{"compound": "Ag2Mg3As3O12", "space_group": "C2/c", "method": "HSE06", "size of the largest magnetic moment inside any silver atomic sphere [Bohr magnetons]": 0.51, "size of the largest magnetic moment inside any oxygen atomic sphere [Bohr magnetons]": 0.12}
{"compound": "BiFe2InO6", "space_group": "R3", "method": "HSE06", "size of the largest magnetic moment inside any iron atomic sphere [Bohr magnetons]": 3.99}
{"compound": "MoPrO4", "space_group": "C2/c", "method": "HSE06", "remark": "4f moments left out", "size of the largest magnetic moment inside any molybdenum atomic sphere [Bohr magnetons]": 0.47}
{"compound": "PbMnCl6", "space_group": "R-3m", "method": "HSE06", "size of the largest magnetic moment inside any manganese atomic sphere [Bohr magnetons]": 3.16}
{"compound": "La4FeGa3O12", "space_group": "P-1", "method": "HSE06", "size of the largest magnetic moment inside any iron atomic sphere [Bohr magnetons]": 4.02}
{"compound": "potassium hexachlorotungstate(V)", "space_group": "C2/c", "method": "HSE06", "size of the largest magnetic moment inside any tungsten atomic sphere [Bohr magnetons]": 0.60}
{"compound": "CaNaFr2F6", "space_group": "Fm-3m", "method": "HSE06", "size of the largest magnetic moment inside any fluorine atomic sphere [Bohr magnetons]": 0.15}
{"compound": "VTl2HCl6", "space_group": "P21/c", "method": "HSE06", "size of the largest magnetic moment inside any vanadium atomic sphere [Bohr magnetons]": 1.75}
{"compound": "Mo4O11", "space_group": "P1", "method": "HSE06", "size of the largest magnetic moment inside any molybdenum atomic sphere [Bohr magnetons]": 1.02, "size of the largest magnetic moment inside any oxygen atomic sphere [Bohr magnetons]": 0.11}
{"compound": "Mn2RbCs3Cl9", "space_group": "P-3m1", "method": "HSE06", "size of the largest magnetic moment inside any manganese atomic sphere [Bohr magnetons]": 4.19}
{"compound": "PtMnSbO6", "space_group": "Pc", "method": "HSE06", "size of the largest magnetic moment inside any manganese atomic sphere [Bohr magnetons]": 3.34}
{"compound": "SrNiScSe3", "space_group": "Cmcm", "method": "HSE06", "size of the largest magnetic moment inside any nickel atomic sphere [Bohr magnetons]": 0.93}
{"compound": "BaLaCu2O5", "space_group": "P4/mmm", "method": "HSE06", "size of the largest magnetic moment inside any copper atomic sphere [Bohr magnetons]": 0.80, "size of the largest magnetic moment inside any oxygen atomic sphere [Bohr magnetons]": 0.39}
{"compound": "Cr2CoCeO8", "space_group": "Cm", "method": "HSE06", "size of the largest magnetic moment inside any cobalt atomic sphere [Bohr magnetons]": 2.54, "size of the largest magnetic moment inside any cerium atomic sphere [Bohr magnetons]": 0.93, "size of the largest magnetic moment inside any chromium atomic sphere [Bohr magnetons]": 0.72}
{"compound": "natrochalcite-type Mo2Ni2NaO10H3", "method": "HSE06", "size of the largest magnetic moment inside any nickel atomic sphere [Bohr magnetons]": 1.72}
{"compound": "VPdO4", "space_group": "I41md", "method": "HSE06", "size of the largest magnetic moment inside any vanadium atomic sphere [Bohr magnetons]": 0.77}